{"compound": "ordered Sn₀.₅Si₀.₅C", "space_group": "P3m1, no. 156", "system": "+1.5% [1-100] uniaxial strain", "method": "PET-MAD-S 1.6 (machine-learned potential)", "strain energy E_s [meV/atom]": 2.713, "stress along the uniaxial loading direction (positive for tension) [GPa]": 4.407}
{"compound": "MgSnO₂", "space_group": "Imma, no. 74", "system": "+1% [010] uniaxial strain", "method": "PBE+D3(BJ)", "strain energy E_s [meV/atom]": 1.060, "stress along the uniaxial loading direction (positive for tension) [GPa]": 2.068}
{"compound": "Pt₃NiSi₄", "space_group": "P2₁/m, no. 11", "system": "sheared by +3.6% between the [100] and [010] axes", "method": "PET-OMat-S (machine-learned potential)", "strain energy E_s [meV/atom]": 3.219, "shear stress τ [GPa]": 1.950}
{"compound": "ordered Mg₀.₅Zn₀.₅Se", "space_group": "P4/mmm, no. 123", "system": "sheared by +4.5% between the [110] and [001] axes", "method": "PET-OMAD-S (machine-learned potential)", "strain energy E_s [meV/atom]": 4.401, "shear stress τ [GPa]": 1.624}
{"compound": "GeSi7", "space_group": "I-42m", "system": "-1.5% biaxial strain in the (001) plane, other dimensions held", "method": "GGA-PBE", "strain energy E_s [meV/atom]": 6.154, "direction-averaged in-plane stress σ_ip (positive for tension) [GPa]": -3.229}
{"compound": "Ge9Si7", "space_group": "P3m1", "system": "+1.5% biaxial strain in the (10-10) plane", "method": "GGA-PBE", "strain energy E_s [meV/atom]": 4.775, "direction-averaged in-plane stress σ_ip (positive for tension) [GPa]": 2.377}
{"compound": "ZrSi₂O₆", "space_group": "C222, no. 21", "system": "+4.5% isotropic strain within the (010) plane", "method": "PET-MAD-S 1.6 (machine-learned potential)", "strain energy E_s [meV/atom]": 28.62, "direction-averaged in-plane stress σ_ip (positive for tension) [GPa]": 6.165}
{"compound": "YInGa₄Al₂N₈", "space_group": "Pm, no. 6", "system": "+2.4% [100] uniaxial strain", "method": "PET-MAD-S 1.6 (machine-learned potential)", "strain energy E_s [meV/atom]": 4.913, "stress along the uniaxial loading direction (positive for tension) [GPa]": 5.368}
{"compound": "Ti₂CuAl₃", "space_group": "Cm, no. 8", "system": "-0.75% isotropic strain within the (010) plane", "method": "EAM (force field)", "strain energy E_s [meV/atom]": 0.512, "direction-averaged in-plane stress σ_ip (positive for tension) [GPa]": -0.689}
{"compound": "Bi3SbSe3Te3", "space_group": "Cm", "system": "+1% biaxial strain in the (001) plane", "method": "LDA", "strain energy E_s [meV/atom]": 1.163, "direction-averaged in-plane stress σ_ip (positive for tension) [GPa]": 0.612}
{"compound": "Li2GeS3", "space_group": "Cc", "system": "+1.12% shear strain between [001] and [010]", "method": "GGA-PBE", "strain energy E_s [meV/atom]": 0.188, "shear stress τ [GPa]": 0.260}
{"compound": "TaNb5P6", "space_group": "Imm2", "system": "-1.2% biaxial strain in the (010) plane", "method": "PET-OMAD-S (machine-learned potential)", "strain energy E_s [meV/atom]": 3.841, "direction-averaged in-plane stress σ_ip (positive for tension) [GPa]": -3.328}
{"compound": "ordered Sn₀.₁Si₀.₉", "space_group": "R3m, no. 160", "system": "sheared by +2.25% between the [11-20] and [0001] axes", "method": "GGA-PBE", "strain energy E_s [meV/atom]": 1.524, "shear stress τ [GPa]": 1.013}
{"compound": "HfZr3O8", "space_group": "Pmm2", "system": "+2.4% biaxial strain in the (100) plane", "method": "PET-OMat-S (machine-learned potential)", "strain energy E_s [meV/atom]": 9.643, "direction-averaged in-plane stress σ_ip (positive for tension) [GPa]": 5.113}
{"compound": "Ba2Pd7Hg3O14", "space_group": "C2/m", "system": "+1.2% uniaxial strain along [001]", "method": "PET-OMAD-S (machine-learned potential)", "strain energy E_s [meV/atom]": 0.911, "stress along the uniaxial loading direction (positive for tension) [GPa]": 1.764}
{"compound": "Ge₇Si₅", "space_group": "Cm, no. 8", "system": "(001) in-plane biaxial strain of -3.6%, no out-of-plane cell relaxation", "method": "GFN1-xTB (tight binding)", "strain energy E_s [meV/atom]": 37.14, "direction-averaged in-plane stress σ_ip (positive for tension) [GPa]": -7.668}